Computed values

rhombohedral Pb2ZrTiO6 (lead zirconium titanium oxide) (#160), Ba substituting for Zr by HSE06 (remark: this charge state isn't settled) -> shortest Ba–O separation, defect charge +2 2.43 Å, magnitude of the Ba displacement from its lattice site for defect charge +2 0.76 Å, shortest Ba–O separation, defect charge +1 2.51 Å, magnitude of the Ba displacement from its lattice site for defect charge +1 0.85 Å, shortest Ba–O separation, defect charge 0 2.51 Å, magnitude of the Ba displacement from its lattice site for defect charge 0 0.84 Å